DFT results

Compound	Space group	System	Functional	Remark	Result	experiment
Na$_{2}$BeGeAs$_{2}$	P3m1	-	DFT (r2SCAN)	doubtful	hole effective mass m$_{h}$* harmonically averaged over directions 0.633 mₑ	-
PbZn$_{4}$S$_{5}$	I$\bar{4}$m2	-	DFT (r2SCAN)	-	hole effective mass m$_{h}$* harmonically averaged over directions 0.449 mₑ	-
Cd6S5Te	R3	-	DFT (PBEsol)	-	hole effective mass m$_{h}$* harmonically averaged over directions 0.308 mₑ	-
wurtzite CdSe	P63mc	-	OFR2	-	hole effective mass m$_{h}$* harmonically averaged over directions 0.230 mₑ	hole mass = 0.6 m_e (density-of-states)
CsAuF$_{6}$	R$\bar{3}$	-	hybrid DFT (HSE06)	doubtful	hole effective mass m$_{h}$* harmonically averaged over directions 6.572 mₑ	-
NaGaAsH	P6$_{3}$mc	-	EV93	-	hole effective mass m$_{h}$* harmonically averaged over directions 0.234 mₑ	-
Cu$_{2}$SiSe$_{3}$	Cmc2$_{1}$	-	DFT (PBEsol)	-	hole effective mass m$_{h}$* harmonically averaged over directions 0.601 mₑ; median of the optical transition energies 3.459 eV	-
C$_{4}$H$_{5}$BrClN$_{3}$	P$\bar{1}$	at 1.5 GPa	r2SCAN+rVV10	doubtful	hole effective mass m$_{h}$* harmonically averaged over directions 1.359 mₑ	-
ordered Cd$_{0.25}$Zn$_{0.75}$Se$_{0.125}$S$_{0.125}$Te$_{0.75}$	Cm	-	DFT (r2SCAN)	-	hole effective mass m$_{h}$* harmonically averaged over directions 0.246 mₑ	-
TiSn$_{2}$S$_{5}$Se	Cm	-	r2SCAN+rVV10	doubtful	hole effective mass m$_{h}$* harmonically averaged over directions 0.389 mₑ	-
MgGeN2	Cm	-	DFT (r2SCAN)	doubtful	hole effective mass m$_{h}$* harmonically averaged over directions 1.372 mₑ	-
fcc Ar	-	-	HSE06+D3	doubtful	hole effective mass m$_{h}$* harmonically averaged over directions 3.355 mₑ	-
KBiSn$_{2}$O$_{6}$	R3	-	DFT (r2SCAN)	-	hole effective mass m$_{h}$* harmonically averaged over directions 2.084 mₑ; median of the optical transition energies 7.392 eV	-
Hf2TiSiO8	P2/m	at 9 GPa	DFT (PBEsol)	-	hole effective mass m$_{h}$* harmonically averaged over directions 1.808 mₑ	-
SrPb$_{2}$Te$_{3}$	Immm	-	EV93	doubtful	hole effective mass m$_{h}$* harmonically averaged over directions 0.199 mₑ	-
Sr$_{2}$CaGa$_{2}$P$_{4}$	P1	-	DFT (PBEsol)	-	hole effective mass m$_{h}$* harmonically averaged over directions 0.299 mₑ	-
KTlO	C2/m	+1.6% strain applied along the [100] axis	vdW-DF	-	hole effective mass m$_{h}$* harmonically averaged over directions 2.006 mₑ; energy relative to the unstrained structure 0.506 meV per atom; uniaxial stress σ (positive in tension) 0.386 GPa	-
Cs5CuO2Te	P4/mmm	-	DFT (r2SCAN)	doubtful	hole effective mass m$_{h}$* harmonically averaged over directions 2.405 mₑ	-
Na$_{3}$SeO$_{4}$F	I4/mcm	-	DFT (PBEsol)	doubtful	hole effective mass m$_{h}$* harmonically averaged over directions 2.389 mₑ	-
ZrPt$_{2}$S$_{4}$Se$_{2}$	P3m1	-	DFT (LDA)	doubtful: the gap is so narrow that the bands may be inverted	hole effective mass m$_{h}$* harmonically averaged over directions 1.046 mₑ	-
LuBiO$_{4}$	I4$_{1}$/a	-	r2SCAN+D3(BJ)	doubtful	hole effective mass m$_{h}$* harmonically averaged over directions 1.613 mₑ	-
RbAu$_{2}$PSe$_{4}$	I222	(001) in-plane biaxial strain of +2.25%, no out-of-plane cell relaxation	DFT (PBEsol)	-	hole effective mass m$_{h}$* harmonically averaged over directions 0.546 mₑ; energy relative to the unstrained structure 4.743 meV per atom; half-trace of the in-plane stress tensor (compression negative) 1.143 GPa	-
ordered In$_{0.5}$Ga$_{0.5}$BN$_{2}$	P1	-	DFT (r2SCAN)	-	hole effective mass m$_{h}$* harmonically averaged over directions 0.518 mₑ	-
C$_{6}$H$_{5}$BrN$_{2}$	P$\bar{1}$	at 2 GPa	rVV10	doubtful	hole effective mass m$_{h}$* harmonically averaged over directions 2.735 mₑ	-